Simulation summary

A sheet of PdZrWSe6 (space group Cm) (1 layer) was studied in HSE06+D3(BJ), where its theoretical band gap equals 0.00 eV.
Within r2SCAN+SOC, a (010) slab of monoclinic LaRuSi2 (space group P2_1/m) (film thickness 10.2 Å) is found to have a density of states within about 0.2 eV of the Fermi level of 0.448 states/eV per atom.
Within DFT-HSE06, Fe2Pd4SeS3 (space group Cm) is found to have a density of states within about 0.4 eV of the Fermi level of 0.252 states/eV per atom.
Within r2SCAN+rVV10, a (10-11) slab of rhombohedral Mo6Ni7 (space group R-3m) (film thickness 8.0 Å) is found to have a density of states within about 0.2 eV of the Fermi level of 1.204 states/eV per atom.
Within BLYP, tetragonal PtPd2Al (space group I4/mcm) (remark: doubtful: it includes the strain energy of another functional's geometry) is found to have a formation energy of -0.62 eV/atom.
monoclinic AsSe2 (space group C2) was studied in r2SCAN+D3(BJ), where its volume equals 26.5 Å³/atom.
Mg-site Ga (Ga_Mg) in tetragonal MgCdSSe (space group P4/mmm) (sublattice concentration 1/8) was studied in MACE-MPA-0 (machine-learned potential), where its substitution energy equals 1.64 eV.
The (100) surface of LaSeCl (space group Pnma) (15.0 Å film) was studied in DFT (LDA), where its electron affinity equals 4.91 eV.
In-site Pb (Pb_In) in hexagonal Nb4InGaB2 (space group P-6m2) (sublattice concentration 1/4) was studied in optB88-vdW, where its density of states within about 0.4 eV of the Fermi level equals 0.351 states/eV per atom.
Within DFT-PBEsol, S-site Se (Se_S) (next to 3 Al and 1 Zn) in cubic ZnAl5S8 (space group F-43m) (sublattice concentration 1/32) (remark: doubtful) is found to have a density of states within about 0.4 eV of the Fermi level of 0.160 states/eV per atom.
Within r2SCAN+rVV10+SOC, a neutral vacant Pd site (Va_Pd) in cubic ThPdPb (space group F-43m) (24-site supercell) is found to have a theoretical gap between filled and empty levels of 0.000 eV.
Within PET-OMat-S (machine-learned potential), a (10-10) slab of hexagonal La2PtAs2 (space group P6_3/mmc) (film thickness 3.8 Å) is found to have a surface energy of 1.04 J/m2.
Within r2SCAN+D3(BJ), GaAl7As8 (space group Amm2) is found to have a theoretical widest gap near the Fermi level of 1.806 eV and a theoretical gap between filled and empty levels of 1.806 eV.
Y2In2SeS5 (space group Cm) was studied in optB88-vdW (remark: doubtful: it includes the strain energy of another functional's geometry), where its energy of mixing from YInSe3 and YInS3 in the P3m1 structure equals 16.39 meV/atom.
Within DFT-PBEsol, Zn substituting for Cu in Rh2CuSi (space group Fm-3m) (1 in 8) is found to have a substitution energy of -0.70 eV.
Within evGW0@r2SCAN, a neutral vacant H site (Va_H) in trigonal BaMgBiH (space group P3m1) (32-site supercell) is found to have a theoretical widest gap near the Fermi level of 0.955 eV and a theoretical gap between filled and empty levels of 0.727 eV.